DFT results

formula, symmetry, case, theory, remark, substitution energy [eV]
Si3CSn2, P3m1, "Bi substituting for Si (next to 1 Si and 3 Sn), 1 in 12", PBEsol, -, 1.00
SrPd₂Ge₂, #139, "Pd-site Pt, 1/10 substitution", vdW-DF-cx, doubtful: it includes the strain energy of another functional's geometry, -0.11
SnGeO₄, #13, "O-site Cl (next to 1 Ge and 2 Sn), 1/16 substitution", LDA, doubtful: it includes the strain energy of another functional's geometry, 4.74
2H-WSe₂, -, "Se-site As, 1/16 substitution", LDA, doubtful: it includes the strain energy of another functional's geometry, 1.49
VW₃Ge₂Si₆, #12, "Si-site As (next to 1 Ge, 4 Si, 3 V and 2 W), 1/18 substitution", PBE, doubtful: it includes the strain energy of another functional's geometry, 0.49
vacancy-ordered double perovskite Cs2SnCl6, Fm-3m, "Al substituting for Sn, 1 in 4", MACE-MPA-0 (machine-learned potential), -, -1.23
CdZnSe₂, #115, "Zn-site Al, 1/8 substitution", PET-OMAD-S (machine-learned potential), -, -0.08
Al5BN4P2, P3m1, "As substituting for P (3-fold site), 1 in 8", LDA, -, 0.75
InAl2P2As, P3m1, "Te substituting for As, 1 in 9", PBE, doubtful: it includes the strain energy of another functional's geometry, 0.98
In3Ga2AlSb6, P3m1, "Sn substituting for In (site 3 of 3), 1 in 9", r²SCAN, doubtful, 0.85
CdSnSb₂, #160, "Cd-site In, 1/7 substitution", rSCAN, doubtful: it includes the strain energy of another functional's geometry, -0.26
Ge₃Si₃N₈, #146, "Si-site B, 1/6 substitution", PET-OMat-S+D3(BJ) (machine-learned potential), -, 2.60
BeZnO₂, #122, "Zn-site Bi, 1/8 substitution", RPBE, doubtful: it includes the strain energy of another functional's geometry, 4.41
HfZr3CN3, R3m, "Ta substituting for Zr (site 2 of 3), 1 in 12", PBE, -, 1.06
In₂PAs, #1, "P-site Ge (site 3 of 3), 1/6 substitution", r²SCAN, -, 1.44
Zr₂TaNbN₄, #25, "Nb-site Pb, 1/4 substitution", PET-MAD-S 1.6 (machine-learned potential), -, 6.16